{"compound": "amorphous HfO2 slab bearing 6.7 OH per square nanometer of surface", "system": "band of the bend of OH bonded to Hf (mixed with the Hf-O stretch of OH bonded to Hf; bend of OH bonded to two Hf; one mode per cell) at the reacting site before the step O-H* + SiMe3(NMe2) → O-SiMe3* + HNMe2, 1.2 nm² surface cell", "method": "r²SCAN+rVV10", "remark": "such values missed their lab check in r2SCAN+rVV10; one small patch, and a learned potential made the glass; less sure, as it couples to atoms that were held", "harmonic frequency [cm-1]": 546}
{"compound": "amorphous InGaZnO4 slab bearing 6.9 OH per square nanometer of surface", "system": "band of the C-C stretch of CH3 bonded to C (mixed with the rock of CH3 bonded to C; skeletal bend at C bonded to three C and N; the highest in wavenumber of 3 such; 2 modes per cell) at the reacting site before the step O-H* + O-SiH2(NHtBu)* → (O)2SiH2* + tBuNH2 (earlier: SiH2(NHtBu)2 binds at O-H and loses NHtBu as tBuNH2), 1.2 nm² surface cell", "method": "r²SCAN+rVV10", "remark": "such values missed their lab check in r2SCAN+rVV10; one small patch, and a learned potential made the glass", "ω_harm (intensity-weighted mean) [cm-1]": 1242}
{"compound": "bixbyite In2O3", "space_group": "Ia-3", "system": "Hf on In's site next to interstitial O, charge -1, C1 symmetry, local vibrational mode: the 2nd highest of 5", "method": "PBEsol at r²SCAN's lattice", "remark": "its lab check passed, but had no case like this", "vibrational wavenumber in the harmonic approximation using a cell with 80 sites and a single k point [cm-1]": 692}
{"compound": "α-cristobalite SiO2(101) with 4.9 single silanols per nm²", "system": "band of the antisymmetric N-H stretch of NH2 bonded to Hf (one mode per cell) at the reacting site after the step O-HfBr3* + NH3 → O-HfBr2(NH2)* + HBr (earlier: HfBr4 binds at O-H and loses Br as HBr), 1.6 nm² cell", "method": "PBEsol", "remark": "such values missed their lab check in r2SCAN+rVV10; another conformer than in r2SCAN+rVV10; the product may have lower forms", "harmonic frequency [cm-1]": 3478}